* non-crystalline InGaZnO4 formed by cooling at 3 kelvin per picosecond, O atom (bonded to 1 In, 1 Ga and 1 Zn; 3.18 Å from the defect) at an O vacancy holding one H (charge +1; as H on metal; the missing O was bonded to 3 In and 1 Zn; nearest metals In at 2.1 Å, In at 2.1 Å, In at 2.5 Å, Zn at 2.7 Å and Ga at 3.1 Å): LAK on r2SCAN geometries (remark: such values missed their lab check; a learned potential made the glass) oxygen-17 quadrupolar coupling C_Q 4.12 MHz
* amorphous In-Ga-Zn-O (In:Ga:Zn = 10:1:1), O atom (bonded to 2 In and 1 Ga; to 3 In and 1 Ga without the defect; 3.74 Å from the defect) at interstitial H (charge -1; as H on metal; nearest metals In at 1.8 Å, In at 2.7 Å, In at 2.7 Å, In at 3.1 Å and In at 3.1 Å): r2SCAN (remark: such values missed their lab check; a learned potential made the glass; usually not the lowest form at this charge) oxygen-17 quadrupolar coupling C_Q 4.26 MHz, asymmetry ηQ of the quadrupole coupling tensor 0.47
* amorphous In-Ga-Zn-O (In:Ga:Zn = 1:1:4), O atom (bonded to 1 In and 3 Zn at 1.93 to 2.13 Å), no defects, quench #2: r2SCAN (remark: such values missed their lab check; a learned potential made the glass) oxygen-17 quadrupolar coupling C_Q 2.57 MHz, asymmetry ηQ of the quadrupole coupling tensor 0.77
* amorphous In-Ga-Zn-O (In:Ga:Zn = 2:1:1), O atom (bonded to 3 In and 1 Zn at 2.08 to 2.25 Å), no defects, quench #4: LAK on r2SCAN geometries (remark: such values missed their lab check; a learned potential made the glass) oxygen-17 quadrupolar coupling C_Q -2.46 MHz
* amorphous In-Ga-Zn-O (In:Ga:Zn = 5:1:3), O atom (bonded to 1 In, 1 Ga and 1 Zn at 1.80 to 2.19 Å), no defects, quench #1: r2SCAN with semicore states (remark: such values missed their lab check; a learned potential made the glass) oxygen-17 quadrupolar coupling C_Q 5.08 MHz
* non-crystalline Ga-Zn oxide of metal composition Ga:Zn = 5:1, O atom (neighbours Ga at 1.76 Å (which has 3 O), Ga at 1.79 Å (4 O); 2.21 Å from the defect) at an O vacancy holding one H (charge +1; as H on metal; the missing O was bonded to 3 Ga; nearest metals Ga at 1.7 Å, Ga at 1.8 Å, Ga at 2.2 Å, Ga at 3.5 Å and Ga at 3.5 Å): LAK on r2SCAN geometries (remark: such values missed their lab check; a learned potential made the glass; the sign means little, as η is near 1) oxygen-17 quadrupolar coupling C_Q -4.87 MHz, asymmetry ηQ of the quadrupole coupling tensor 0.92
* amorphous In-Ga-Zn oxide (In:Ga:Zn = 4:2:3), O atom (bonded to 3 In and 1 Zn at 2.04 to 2.20 Å), defect-free, quenched sample 1: LAK on r2SCAN geometries (remark: such values missed their lab check; a learned potential made the glass; the sign means little, as η is near 1) oxygen-17 quadrupolar coupling C_Q 2.15 MHz
* amorphous In-Ga-Zn-O (In:Ga:Zn = 1:2:1), O atom (bonded to 3 In and 1 Zn at 2.05 to 2.26 Å), no defects, quench #3: LAK on r2SCAN geometries (remark: such values missed their lab check; a learned potential made the glass) oxygen-17 quadrupolar coupling C_Q -2.50 MHz
* amorphous In-Ga-Zn-O (In:Ga:Zn = 3:1:1), O atom (bonded to 2 In and 1 Ga; 2.69 Å from the defect) at interstitial H (charge +1; as a hydroxyl; nearest metals Zn at 2.4 Å, In at 2.6 Å, Ga at 2.7 Å, In at 3.1 Å and In at 3.1 Å): r2SCAN (remark: such values missed their lab check; a learned potential made the glass; the sign means little, as η is near 1) oxygen-17 quadrupolar coupling C_Q -4.64 MHz, asymmetry ηQ of the quadrupole coupling tensor 0.98
* non-crystalline In-Zn oxide of metal composition In:Zn = 1:5, O atom (bonded to 4 Zn at 1.94 to 2.01 Å), no defects, quench #2: r2SCAN (remark: such values missed their lab check; a learned potential made the glass) oxygen-17 quadrupolar coupling C_Q 1.55 MHz, asymmetry ηQ of the quadrupole coupling tensor 0.85